Simulation summary

Within HSE06, TaMo7N8 [Cm] is found to have a mean density of states in a window of roughly ±0.4 eV centred on EF of 0.308 states/eV per atom.
A neutral La vacancy (next to 3 As and 3 Te) in La4AsTe3 [R-3m] (32-atom cell) was studied in r2SCAN+SOC, where its mean density of states in a window of roughly ±0.4 eV centred on EF equals 0.510 states/eV per atom.
Bi substituting for Cu in La2CuO4 [Cmce] (1 in 4) was studied in r2SCAN+SOC, where its mean density of states in a window of roughly ±0.4 eV centred on EF equals 0.147 states/eV per atom.
Within MVS, a Si_Ge center (next to 4 Ge and 4 Sn) in monoclinic Sn₃Ge₂ [No. 8] (8.33% Si-doped) is found to have a mean density of states in a window of roughly ±0.4 eV centred on EF of 0.372 states/eV per atom.